First-principles data

Q: What does r2SCAN molecular dynamics give for the recoil ejection of C from the surface of adsorbate-free TiC(100) (9.722 eV C recoil perpendicular to and away from the surface, outermost site, 5 C–Ti surface bonds, cell area 0.75 nm², 0 K, one run)?
A: The local moment μ_C (within atomic spheres, t = 49.72 fs) is 1.06 μ_B and the local moment μ_C (within atomic spheres, t = 64.64 fs) is 1.06 μ_B.

Q: What does DFT-PBEsol give for the band of the antisymmetric Ge-H stretch of GeH2 bonded to Ge and Si (one mode per cell) at the reacting site after the step Ge2H6(g) → Ge2H5* + H* (at neighbouring atoms of two dimers in one row (bare Si and bare Si)) on clean Si(001)-(2×1) surface (cell covering 2.4 square nanometres) (remark: the product may have lower forms)?
A: The ω_harm is 2087 cm^-1.

Q: What does transition-state theory on HSE06-D3(BJ)//r2SCAN+rVV10 give for the reaction [C6H6N]* + MoCl5 → Cl* + [C6H6N]MoCl4 at a full inhibitor layer of aniline (bound by aniline + OH* → C6H6N* + H2O; 2.7 per nm²), less one molecule per cell, on amorphous MoO₃ slab with a surface OH density of 4.1 per nm², modeling the native oxide on molybdenum (supercell area 1.46 nm², p_gas = 10 Pa) (remark: not checked against measurements; a structure isn't fully relaxed; an inhibitor lifts off the surface, over an unknown barrier; from a constrained structure, not a true saddle; its electronic state is in doubt; one patch of a glass that a learned potential made; with estimated vibrations)?
A: The Arrhenius parameter Ea for the rate constant from the adsorbed state at 400 °C is 1.01 eV, the log k (base 10, k in s⁻¹) for the surface reaction from the adsorbed state at 400 °C is 5.7 and the decadic logarithm of the reaction probability per incident molecule at 400 °C is 0.0.

Task: estimate the r2SCAN+rVV10 result for P21/c Hf₀.₅Zr₀.₅O₂ with 6.25% of the cations replaced by Pb, charge-balanced by O vacancies at 3.12% site concentration (zero external stress, random alloy modelled by one Hf₁₅Zr₁₅Pb₂O₆₂ SQS) (remark: not checked against measurements).
Answer: tr(ε∞)/3 4.90

Task: estimate the ωB97M-V//r2SCAN+rVV10 result for the reaction [C11H19O2]* + Ru(EtCp)2 → EtCp* + [C11H19O2]Ru(EtCp) (Ru(EtCp)2 = bis(ethylcyclopentadienyl)ruthenium) at a full inhibitor layer of 2,2,6,6-tetramethyl-3,5-heptanedione (enol) (bound by Hthd + NH2* → C11H19O2* + NH3; 1.7 per nm²), less one molecule per cell, on a-Si₃N₄ slab terminated by NH₂ (4.3 nm⁻²) and NH (4.3 nm⁻²) (cell footprint 1.16 nm²) (remark: not checked against measurements; crowded by its periodic images; from a constrained structure, not a true saddle; its edge-sharing tetrahedra may be unusually reactive; one patch of a glass that a learned potential made; the reference layer relaxed to a lower form; the slab has a lower form).
Answer: activation barrier from the adsorbed state 7.77 eV

Task: estimate the HSE06-D3(BJ)//r2SCAN+rVV10 result for the etch step (*O)3Si(OH) + HF(g) + HF(g) → (*O)3SiF + HF(g) + H2O(g) (HF replacing OH, with a second HF as the proton's relay) on amorphous SiO2 with 1.4 free OH per nm² (at the Si that starts bonded to O at 1.62, O at 1.64, O at 1.64 and O at 1.66 Å, whose 1.62 Å bond breaks, 1.45 nm² cell) (remark: r2SCAN+rVV10 missed its lab check on barriers; one patch of a glass that a learned potential made; one site of one small amorphous model; other bonds change too; the surface is metastable, as it has a lower form).
Answer: activation energy from the adsorbed state 0.71 eV, ETS (relative to separated reactants) -0.19 eV, backward barrier from the surface-bound products 0.92 eV and overall activation energy (maximum energy rise from any state to any later state, desorption included) 0.72 eV

Q: What does hybrid DFT (HSE06) give for Au adatom (on S face) on free-standing Janus 2H-WSSe monolayer (remark: such sites, shapes and spins missed their lab check)?
A: The total magnetic moment (spin only) in charge state +1 is 0.0 μ_B, the shortest Au–S bond length, charge state +1 is 2.26 Å, the z(Au) − z(outer atomic plane), charge state q = +1 is 2.20 Å, the atomic charge of Au by Bader partitioning, total charge +1 is 0.33 e, the total magnetic moment (spin only) in charge state 0 is 1 μ_B and the shortest Au–S bond length, charge state 0 is 2.39 Å.

Task: estimate the DFT (LDA) result for RP Sr₃Ti₂O₇ (single-domain I4/mmm phase at 0 K, (001) thin film with +1% in-plane biaxial strain, axes as in the undistorted RP cell, a ≤ b, strain held fixed) (remark: the same calculation in r2SCAN+rVV10 missed its lab check; functionals disagree on whether it's polar; its symmetry isn't settled).
Answer: secant permittivity along the film normal between ±1 MV/cm 25.0, P_ind normal to the film (E = 1 MV/cm) 2.12 μC/cm2 and ESD (1 MV/cm, field normal to film) 1.06 J/cm³